First-principles data

We ran HSE06//r²SCAN+rVV10 on the reaction H(surface) + HF(g) → F(surface) + H2(g) on Si(100)-(2×1):H (one H on each dimer atom) with 6.8 H per nm² replaced by F (1.18 nm^2 surface supercell) (remark: r2SCAN+rVV10 missed its lab check on metals) and found that its cumulative average reaction energy up to this coverage, starting from zero is -0.79 eV and its mean ΔE_rxn from 5.1 nm⁻² up to this coverage is -0.74 eV. We ran r2SCAN on Sc-Nb co-doped m-HfO2 (P21/c), 3.12 cat% Sc and 3.12 cat% Nb (cell and ions relaxed to zero stress, single Hf30ScNbO64 SQS cell) (remark: not checked against measurements) and found that its mean high-frequency relative permittivity is 4.61. When the reaction N2H4* → NH2NH* + H* on Mo(110) precovered with 10.7 O per nm² (1.12 nm² cell) is calculated with harmonic transition-state theory on rev-vdW-DF2 (remark: this method missed its lab check on clean surfaces' barriers; the layer has a lower arrangement that the search missed; the barrier may be too high, as the path starts above the reactants' lowest state), the log10 of the forward rate constant in s⁻¹ at 200 °C is 3.4, the log10 of the forward rate constant in s⁻¹ at 300 °C is 5.0 and the log10 of the forward rate constant in s⁻¹ at 400 °C is 6.1. When the gas-phase electron-impact dissociative ionization Co(CO)(NO)(PF3) + e⁻ → PF3⁺ + Co(CO)(NO) + 2e⁻ is calculated with PBE0-D3(BJ)//ωB97X-D3(BJ) (remark: not checked against measurements), the thermochemical threshold E_th(0 K) is 12.46 eV. We ran CCSD(T)//ωB97X-D3(BJ) on gaseous VOCl (name: chlorooxovanadium) (remark: not checked against measurements) and found that its ionization energy without geometry relaxation is 9.20 eV, its adiabatic IP is 8.66 eV, its EA_v is 1.60 eV, its AEA is 1.75 eV and its vertical detachment energy of the anion is 1.81 eV. When Co on Hf's site in monoclinic HfO2 (space group P21/c) (charge -1, spin 2, about C1 symmetry, nucleus: O with 1 Co at 2.02 Å and 2 Hf at 2.02 to 2.03 Å, 2.02 Å from the atom with the most spin) is calculated with HSE06, the principal component of A(¹⁷O) with the smallest absolute value is -7.57 MHz, the ¹⁷O principal hyperfine coupling constant (middle by magnitude) is -10.1 MHz, the largest-magnitude principal value of the ¹⁷O hyperfine tensor is -26.7 MHz and the core-polarisation term of the isotropic ¹⁷O HFCC is 5.20 MHz. When gaseous SiHMe2Cl (name: chlorodimethylsilane) is calculated with binary-encounter-Bethe (BEB) theory on Hartree-Fock orbitals with an ωB97M-V threshold (remark: not checked against measurements), the peak total electron-impact ionisation cross-section is 12.4 Å² and the peak position of the electron-impact ionization cross section is 70 eV. When the reaction Si3H8(g) + H* → SiH3* + Si2H6(g) (exchange with a surface group; the molecule's Si atom gives one of its own H atoms to the leaving group, and takes the surface's) at a surface Ge atom next to Si on H-covered Si(001)-2×1 (periodic surface cell, 2.36 nm²) is calculated with r²SCAN+rVV10 (remark: not checked against measurements), the E_a (relative to the adsorbed state) is 1.78 eV, the transition-state energy relative to the separated reactants is 1.37 eV, the reverse barrier from the adsorbed products is 2.03 eV and the overall reaction barrier, maximum energy rise from any state to a subsequent state, including product desorption is 1.78 eV. We ran r2SCAN on a N_i center in HZO (space group Pc) (polar o-phase, (001) planes stacked Hf/Zr/Hf/Zr, q = -1, O site with 2 × d(Zr–O) of 2.04–2.16 Å and 1 × d(Hf–O) of 2.13 Å) (remark: such values missed their lab check, which had only other elements) and found that its Zr 3d binding energy shift relative to defect-free bulk in the initial-state approximation (single atom 2.0 Å from the defect centre) is -0.24 eV and its Zr 3d binding energy shift relative to defect-free bulk in the initial-state approximation (single atom 2.1 Å from the defect centre) is -0.18 eV. When W_Si in ZrSi2(021) (Si termination, depth 5.3 Å) (axes c < a < b, W relaxes off the site) is calculated with RPBE on rescaled rev-vdW-DF2 geometries (remark: the same calculation in rev-vdW-DF2 missed its lab check on pure metals), the W_Si defect formation energy with chemical potentials from solid W and solid Si is 2.96 eV. When the NiAl(110) surface carrying 8.7 adsorbed bromine atoms per nm², with no adsorbates beforehand (0.92 nm^2 surface supercell) is calculated with RPBE//r²SCAN+rVV10 (remark: r2SCAN+rVV10 missed its lab check on level shifts), the Φ is 4.45 eV and the change in surface work function compared with the surface before modification is -0.17 eV. When HfAg (space group P4/nmm) (r2SCAN structure) is calculated with PBEsol + Boltzmann transport with a constant mean free path (remark: the same calculation in r2SCAN missed its lab check), the n_H(295 K) from the magnitude of the mean Hall coefficient is 6.40 ×10²² cm⁻³ and the μ_H/λ at 295 K (mean free path λ in nm) is 0.731 cm² V⁻¹ s⁻¹. We ran r²SCAN+rVV10//rev-vdW-DF2 on SiFI3 on the Si/Ti-terminated (0001) surface of Ti5Si3 (remark: the same calculation in rev-vdW-DF2 missed its lab check on binding energies; run without spin, with rev-vdW-DF2's change with spin added; some starts fell apart, so it may be short-lived) and found that its harmonic free energy of adsorption at 10 Pa and 200 °C is -0.54 eV, its harmonic free energy of adsorption at 10 Pa and 300 °C is -0.29 eV and its harmonic free energy of adsorption at 10 Pa and 400 °C is -0.05 eV. We ran r²SCAN+rVV10 on the reaction AlCl3 → AlCl2* + Cl* at a full inhibitor layer of aniline (bound by aniline → C6H6N* + ½ H2; 1.9 per nm²) on bare Ru(0001) surface (simulation cell cross-section 1.57 nm²) (remark: not checked against measurements; an unconfirmed saddle) and found that its transition-state energy relative to the separated reactants is -2.56 eV, its activation energy E_a referenced to the adsorbed state is 0.16 eV and its E_TS(inhibited) − E_TS(uninhibited), each at its best site is 0.06 eV. We ran PBEsol on zincblende AlN with 25% Gd cation substitution (cell and ions relaxed to zero stress, single Al36Gd12N48 SQS cell) (remark: not checked against measurements) and found that its a-axis lattice parameter is 4.599 Å. When the reaction O-H* + Ru(PhEt)(Et-chd) → O-Ru(Et-chd)(PhEt·H)* (Ru(PhEt)(Et-chd) = (1-ethyl-1,4-cyclohexadiene)(ethylbenzene)ruthenium) on a-Ta2O5 with an OH site density of 4.7 sites/nm² (lateral cell area 1.27 nm², under 10 Pa of gas) is calculated with transition-state theory on r²SCAN+rVV10 (remark: this method missed its lab check on sticking probabilities; a lower path may exist; one patch of a glass that a learned potential made; the path runs on past a lower product; the product can fall back, so it assumes a further step that takes 1 s; the slab has a lower form; with estimated vibrations), the lg(r_net / s⁻¹) per site, competing pathways excluded, T = 150 °C is -7.9, the lg(r_net / s⁻¹) per site, competing pathways excluded, T = 250 °C is -8.1, the lg(r_net / s⁻¹) per site, competing pathways excluded, T = 350 °C is -9.3 and the lg(r_net / s⁻¹) per site, competing pathways excluded, T = 450 °C is -10.2. We ran transition-state theory on optB88-vdW//r²SCAN+rVV10 on tricarbonyl(trimethylenemethane)ruthenium adsorbed on a full inhibitor layer of aniline (bound by aniline → C6H6N* + ½ H2; 2.0 per nm²), less one molecule per cell, on bare W(110) surface (simulation cell cross-section 1.48 nm²) (remark: not checked against measurements; the adsorbed molecule has taken so much charge that it has all but reacted; with estimated vibrations) and found that its Arrhenius activation energy E_a,des for desorption of the intact molecule, T = 250 °C is 5.42 eV, its log10 of the molecular desorption rate constant in s⁻¹ at 150 °C is -44.3, its log10 of the molecular desorption rate constant in s⁻¹ at 250 °C is -31.9 and its log10 of the molecular desorption rate constant in s⁻¹ at 350 °C is -23.5. We ran HSE06-D3(BJ)//r²SCAN+rVV10 on the reaction Si* + F* + CH3COOH(g) → Si(CH3COO)* + HF(g) at a top Si atom (originally bonded to 3 O and 1 F) on α-cristobalite SiO2(101) with 4.9 × 10¹⁴ F atoms per cm² (1.63 nm^2 surface supercell) (remark: not checked against measurements) and found that its ligand uptake energy (negative = exothermic) is 0.42 eV. When gaseous Ti(SiH3)(OMe)3 (name: trimethoxo(silyl)titanium) is calculated with ωB97M-V//ωB97X-D3(BJ), the Ti 3d AO contribution to the excess-electron MO (optimized anion) is 83 %, the O 2p AO contribution to the excess-electron MO (optimized anion) is 5 %, the residual weight of the relaxed anion's extra-electron orbital after projecting out the occupied free-atom shells is 8 % and the root-mean-square orbital radius r_rms of the excess electron (relaxed anion) is 1.2 Å. We ran rev-vdW-DF2 on a vacancy of N in free-standing monolayer h-BN (remark: the conduction band edge is a weakly bound state; such values missed their lab check) and found that its donor level (+/0) below E_c is 2.53 eV and its acceptor level (0/−) below E_c is 0.59 eV. When the Mo adatom on Al-terminated A15 Mo3Al(110) (ideal bulk truncation, energetically most favorable termination) is calculated with PBEsol (remark: the same calculation in r2SCAN missed its lab check on pure metals' adatoms; a lower path may exist; this ideal face wouldn't be stable in equilibrium), the activation energy for migration across [001] is 1.74 eV and the Arrhenius activation energy for diffusion (formation + migration) at right angles to [001], stoichiometric material at 300 °C is 2.84 eV. We ran transition-state theory with Eckart tunneling on r²SCAN-D4//ωB97X-D3(BJ) on the gas-phase oxidative addition RhCl(PF3)2 + CH3CH2I → Rh(C2H5)ClI(PF3)2 (remark: the same calculation in ωB97M-V missed its lab check on rates; may be far slower at low pressure; backside and radical paths weren't searched) and found that its log10 k at 100 °C (high-pressure limit, k in cm³ molecule⁻¹ s⁻¹) is -13.6, its log10 k at 200 °C (high-pressure limit, k in cm³ molecule⁻¹ s⁻¹) is -14.0, its log10 k at 300 °C (high-pressure limit, k in cm³ molecule⁻¹ s⁻¹) is -14.2 and its log10 k at 400 °C (high-pressure limit, k in cm³ molecule⁻¹ s⁻¹) is -14.4. We ran harmonic transition-state theory on rev-vdW-DF2 on the reaction C2H5* → CH3* + CH2* on Si-terminated PtSi(011) (axes b < a < c) (remark: this method missed its lab check on barriers) and found that its log10 of the forward rate constant in s⁻¹ at 200 °C is -13.9, its log10 of the forward rate constant in s⁻¹ at 300 °C is -9.2, its log10 of the forward rate constant in s⁻¹ at 400 °C is -5.9 and its log10 of the reverse reaction rate per site in s⁻¹ at unit coverages and 300 °C is -6.9. When a Br atom (bonded to 2 Ir of the surface; one of 2 alike) of reacted SiBr4 (split into Br2Si (on Ir) and 2 × Br (on Ir)) on pristine Ir(111) (surface coverage 0.98 nm⁻²) is calculated with PBEsol ΔSCF on r²SCAN+rVV10 geometries (remark: its lab check passed, but had no case like this; other products may be lower), the Br 3d5/2 BE (vs. E_F, one-point calibration to experiment) is 68.70 eV.